hydroxylated (1̄11) facet of m-HfO₂ bearing 2.3 terminal and 2.3 bridging OH groups plus 2.3 adsorbed H₂O per nm², C atom (in C4F5; bonded to 2 C and F; C-C 1.33 to 1.43 Å, C-F 1.36 Å) of reacted hexafluorobutadiene (split into F (on Hf) and C4F5 (on O)), coverage 0.76 per nm²; r2SCAN+rVV10 (remark: other products may be lower); height above the adsorbate-free surface's top heavy atom 2.9 Å
unfunctionalized RuO₂(110), ordered monolayer of the alcohol C8H18O (R-OH → RO* + H*, R = octyl, H* on a surface anion), 3.4 molecules per nm², 2 per cell; BEEF-vdW on rev-vdW-DF2 geometries (remark: not checked against measurements; r2SCAN+rVV10's magnetism here may be an artefact; without spin, though the layer may be magnetic); reaction energy per molecule (from the uncoated surface and the gas, negative if favourable) -1.79 eV